## RuFeP<sub>2</sub> (Pmc2<sub>1</sub>)
DFT-HSE06 results
remark: doubtful
mean atomic volume: 12.1 Å^3/atom

## Zn6InGa8 (R-3)
DFT-PBEsol results
E<sub>f</sub>: 0.06 eV per atom

## V2MnBr6 (C2/m), neutral Mn-on-V antisite, 27-atom cell, from the pure elements
SevenNet-0 (machine-learned potential) results
remark: not the ground state; doubtful: it includes the strain energy of another functional's geometry
formation enthalpy: 0.05 eV

## PtAg (R-3m), (10-11) surface plane, 9.6 Å film
MS-PBEl results
remark: doubtful: it includes the strain energy of another functional's geometry
surface energy σ: 1.30 J m-2

## KCdAs (P4/nmm), (100) surface plane, 11.3 Å film
DFT-HSE06 results
IP: 3.63 eV

## SrPd<sub>2</sub>ZnAl (I-4m2), (100) surface plane, 6.3 Å film
DFT-PBEsol results
density of states N(E) averaged over approximately E<sub>F</sub> ± 0.2 eV: 0.507 states/eV per atom

## MoCo<sub>5</sub> (P-62m)
MACE-MPA-0 (machine-learned potential) results
G<sub>VRH</sub>: 97.39 GPa
Young's modulus (Voigt–Reuss–Hill average): 253.4 GPa
second-order elastic constant C<sub>11</sub>: 352.1 GPa
second-order elastic constant C<sub>12</sub>: 163.1 GPa
second-order elastic constant C<sub>13</sub>: 120.7 GPa
second-order elastic constant C<sub>33</sub>: 395.6 GPa

## Ge<sub>2</sub>SnF<sub>8</sub> (C2/m), 2D sheet, 2 layers
r²SCAN+rVV10+SOC results
orientationally averaged effective hole mass (harmonic average): 2.569 m_0

## In<sub>2</sub>S<sub>3</sub> (Pbam), Se on the S site (site 2 of 3), 1 in 24
HSE06+D3(BJ) results
remark: doubtful: it includes the strain energy of another functional's geometry
energy of substitution: 0.27 eV

## Mo3ReSe8 (Imm2), As substituting for Se (site 4 of 4), 1 in 16
DFT-r2SCAN results
density of states N(E) averaged over approximately E<sub>F</sub> ± 0.4 eV: 0.203 states/eV per atom

## Pb<sub>3</sub>Sn<sub>3</sub>Se<sub>2</sub>Te<sub>4</sub> (Cm), Bi on the Pb site (site 1 of 3), 1 in 9
DFT-r2SCAN results
lattice parameter a: 15.32 Å
b: 4.481 Å
c lattice constant: 12.84 Å
average distance from the impurity site to the 6 nearest atoms: 3.182 Å
volume change per atom: -0.137 %

## Ga<sub>4</sub>Se<sub>3</sub>Te<sub>3</sub> (Cm), neutral Se antisite on the Te site (site 2 of 3), 30-atom cell, from the pure elements
MS2 results
remark: doubtful: it includes the strain energy of another functional's geometry
formation enthalpy: -0.43 eV

## RbNaMg<sub>2</sub>P<sub>2</sub> (P4mm), neutral missing P atom (site 1 of 2), 24-atom cell
DFT-HSE06 results
remark: doubtful
theoretical maximum bandgap in the neighbourhood of the Fermi energy: 0.758 eV
net spin magnetisation per cell: 0.500 Bohr magnetons
maximum spin magnetic moment on a single atom: 0.008 Bohr magnetons

## Zr3RuRh2 (P4/mmm)
DFT-PBEsol results
density of states N(E) averaged over approximately E<sub>F</sub> ± 0.4 eV: 0.794 states/eV per atom

## CsRb2Au3Sb2 (R-3m)
DFT-HSE06 results
theoretical E<sub>g</sub>: 1.69 eV

## MgSO<sub>4</sub> (Pmn2<sub>1</sub>), neutral missing O atom (site 1 of 3), 24-atom cell, from the pure elements
DFT-PBEsol results
formation enthalpy: 2.81 eV

## Ta<sub>3</sub>NbRu<sub>12</sub> (Im-3m)
GAM results
E<sub>f</sub>: -0.15 eV per atom

## NaLuO2 (R-3m), (10-10) surface, 9.5 Å film
DFT-r2SCAN results
surface energy σ: 1.95 J m-2

## Ge8Si5C3 (Cm), neutral Ge-on-C antisite (site 1 of 3), 48-atom cell, from the pure elements
DFT-HSE06 results
remark: doubtful: it includes the strain energy of another functional's geometry
formation enthalpy: -2.00 eV

## Sc<sub>4</sub>RhPd<sub>2</sub>Ga (R-3m), Ag on the Pd site, 1 in 8
DFT (LDA) results
density of states N(E) averaged over approximately E<sub>F</sub> ± 0.4 eV: 0.659 states/eV per atom

## CaZnSi (P63/mmc), neutral Si vacancy, 24-atom cell
DFT-r2SCAN results
mean outward NN displacement Δr around the defect: 0.040 Å
maximum host-atom displacement Δr<sub>max</sub>: 0.044 Å

## CuInSnTe<sub>4</sub> (I-4)
DFT-PBEsol results
mean atomic volume: 31.6 Å^3/atom

## YS<sub>2</sub> (P2<sub>1</sub>/c)
DFT-PBEsol results
incompressibility: 90 GPa

## SrB2S4 (Cc), Cl substituting for S (site 2 of 4), 1 in 24
MVS results
net spin magnetisation per cell: 1.013 Bohr magnetons
maximum spin magnetic moment on a single atom: 0.287 Bohr magnetons